Calculated properties

r²SCAN+rVV10 predicts that an N atom (in C10H24N3W; bonded to C and W; accepting an H bond from O; one of 2 alike) of the adsorbed product of the step O-H* + W(NtBu)2(NMe2)2 → O-W(NtBu)2(NMe2)* + HNMe2 on α-Al₂O₃ (0001) (hydroxylated, bridging OH: 15.3 nm⁻²) (coverage 0.73 per nm²) (remark: the product may have lower forms) has a length of the N–C bond of 1.44 Å, a length of the N–W bond of 1.78 Å, a r(H···A) as hydrogen-bond acceptor from O–H of 1.99 Å and a height h above the top non-H atom of the adsorbate-free slab of 2.4 Å. r²SCAN+rVV10 predicts that an N atom (in a molecule with no bond to the surface; bonded to 2 C and Zr; one of 4 alike) of intact adsorbed Zr(NEtMe)4 on (101) surface of α-cristobalite SiO₂ bearing 2.4 trimethylsiloxy and 2.4 OH groups per square nanometer (coverage 0.61 per nm²) (remark: one of several forms of this termination) has a length of the N–C bond of 1.45 Å, a length of the N–Zr bond of 2.08 Å and a height h above the top non-H atom of the adsorbate-free slab of 0.7 Å.